Simulation summary

At the DFT-PBEsol level, ScGe2NbO8 (I-4m2) shows a hole mass (harmonic mean over directions) of 2.644 m_e, a shear modulus (Hill average) of 85.19 GPa, a Young's modulus (Hill average) of 224.7 GPa, an elastic constant C11 of 349.8 GPa, an elastic constant C12 of 88.39 GPa and an elastic constant C13 of 141.2 GPa.
According to r2SCAN+D3(BJ), ordered InTe0.5Se0.5 (C2/m) has a hole mass (harmonic mean over directions) of 0.301 m_e.
At the DFT-PBEsol level, ordered K0.5Na2.5Sb (P3m1) shows a hole mass (harmonic mean over directions) of 0.651 m_e and an energy of mixing from Na3Sb and K3Sb in the P63/mmc structure of 5.666 meV/atom.
At the PBE+D3(BJ) level, a free-standing 2D crystal of AuI (P42/ncm) (number of layers: 2) shows a hole mass (harmonic mean over directions) of 0.392 m_e.
At the DFT-PBEsol level, ordered K0.5Na2.5AuO (I4/mmm) (remark: doubtful) shows a hole mass (harmonic mean over directions) of 1.221 m_e.
According to DFT-PBEsol, GeHf2O6 (C222) (remark: doubtful) has a hole mass (harmonic mean over directions) of 2.748 m_e.
According to PBE+D3(BJ), AlNbAs2Br2 (Pm) (remark: doubtful: the gap is so narrow that the bands may be inverted) has a hole mass (harmonic mean over directions) of 0.686 m_e.
According to DFT-PBEsol, TiGeSi2N4O2 (P1) (remark: doubtful) has a hole mass (harmonic mean over directions) of 1.795 m_e.